Computed values

We ran PBE0-D3(BJ)//ωB97X-D3(BJ) on the gas-phase dissociative ionization e⁻ + AlCl2(NMe2) → AlCl2⁺ + NMe2 + 2 e⁻ (remark: not checked against measurements) and found that its reaction threshold energy from thermochemistry at 0 K is 11.71 eV.
When the gas-phase dissociative ionization e⁻ + TiEtCl → TiEt + Cl⁺ + 2 e⁻ is calculated with r2SCAN-D4//ωB97X-D3(BJ) (remark: not checked against measurements), the reaction threshold energy from thermochemistry at 0 K is 18.09 eV.